Calculated properties

We ran r2SCAN+rVV10 on ordered Sn$_{0.75}$Ge$_{0.25}$Se [P2$_1$] (no spin) and found that its crystallographic density D$_x$ is 5.85 g/cm^3 and its atomisation energy per atom is 3.54 eV per atom.
We ran HSE06+D3 on Pt2BP7F24 [R3m] and found that its crystallographic density D$_x$ is 3.16 g/cm^3.
When V$_2$Cd$_2$C [P-3m1] is calculated with r2SCAN, the crystallographic density D$_x$ is 7.70 g/cm^3, the signed distance to the hull of all other phases (positive above) is 27 meV/atom, the atomisation energy per atom is 4.12 eV per atom and the Fermi-level density of states is 0.43 per eV per atom.
We ran r2SCAN on Co3Cu2Si [P21/m] and found that its crystallographic density D$_x$ is 8.34 g/cm^3, its signed distance to the hull of all other phases (positive above) is 62 meV/atom, its atomisation energy per atom is 4.54 eV per atom and its Fermi-level density of states is 0.52 per eV per atom.
When MoO3 [Pc] is calculated with r2SCAN, the crystallographic density D$_x$ is 4.09 g/cm^3, the signed distance to the hull of all other phases (positive above) is 24 meV/atom and the atomisation energy per atom is 5.58 eV per atom. As measured, MoO3 (Pnma) has a density of 4.7 g/cm³ (given as relative density). As measured, MoO3 (orthorhombic, Pnma) has a cohesive energy of 2136 kJ/mol (atomization energy at 0 K).
We ran r2SCAN on Y2Sc3O7 [C2/m] and found that its crystallographic density D$_x$ is 4.96 g/cm^3, its signed distance to the hull of all other phases (positive above) is 15 meV/atom, its atomisation energy per atom is 7.09 eV per atom and its Fermi-level density of states is 0.10 per eV per atom.
We ran r2SCAN on delafossite CuGaO2 [R-3m] and found that its crystallographic density D$_x$ is 6.27 g/cm^3, its signed distance to the hull of all other phases (positive above) is -14 meV/atom and its atomisation energy per atom is 4.58 eV per atom. In the lab, CuGaO2 (R-3m) shows a density of 6.034 g/cm³ (X-ray).
We ran r2SCAN+U on Ac$_4$Co$_3$GaO$_{12}$ [P-1] and found that its crystallographic density D$_x$ is 9.07 g/cm^3 and its signed distance to the hull of all other phases (positive above) is 20 meV/atom.
When Ba$_4$SiTe$_2$ [I-42d] is calculated with r2SCAN, the crystallographic density D$_x$ is 4.94 g/cm^3, the signed distance to the hull of all other phases (positive above) is 21 meV/atom and the atomisation energy per atom is 3.86 eV per atom.
We ran rev-vdW-DF2 on ScIn2Se4 [R-3m] and found that its crystallographic density D$_x$ is 5.06 g/cm^3, its signed distance to the hull of all other phases (positive above) is 91 meV/atom and its Fermi-level density of states is 0.56 per eV per atom.
We ran r2SCAN on Be$_4$PaN$_4$ [P4/nbm] and found that its crystallographic density D$_x$ is 6.57 g/cm^3, its signed distance to the hull of all other phases (positive above) is 162 meV/atom and its atomisation energy per atom is 5.76 eV per atom.
We ran r2SCAN on Cu$_2$O [I4$_1$/amd] and found that its crystallographic density D$_x$ is 6.84 g/cm^3, its signed distance to the hull of all other phases (positive above) is 126 meV/atom and its atomisation energy per atom is 3.93 eV per atom. Experiment gives Cu2O (Pn-3m) a density of 6 g/cm³ (293 to 298 K) and a cohesive energy of 1094.4 kJ/mol (298 K).
When ScNiAl [Cmcm] is calculated with r2SCAN, the crystallographic density D$_x$ is 4.71 g/cm^3, the signed distance to the hull of all other phases (positive above) is 24 meV/atom, the atomisation energy per atom is 4.71 eV per atom and the Fermi-level density of states is 0.60 per eV per atom.
When chalcopyrite CdSiP$_2$ is calculated with r2SCAN, the crystallographic density D$_x$ is 3.97 g/cm^3, the signed distance to the hull of all other phases (positive above) is -114 meV/atom and the atomisation energy per atom is 3.42 eV per atom. When it is measured, the density is 3.97 g/cm³ (chalcopyrite, pycnometric).
We ran r2SCAN on Li$_{13}$InNb$_{14}$O$_{28}$ [R3] and found that its crystallographic density D$_x$ is 5.76 g/cm^3, its signed distance to the hull of all other phases (positive above) is 95 meV/atom and its atomisation energy per atom is 5.91 eV per atom.
We ran r2SCAN+rVV10 on PaO(CO3)(OH) [P21] and found that its crystallographic density D$_x$ is 6.58 g/cm^3, its signed distance to the hull of all other phases (positive above) is 87 meV/atom and its atomisation energy per atom is 6.23 eV per atom.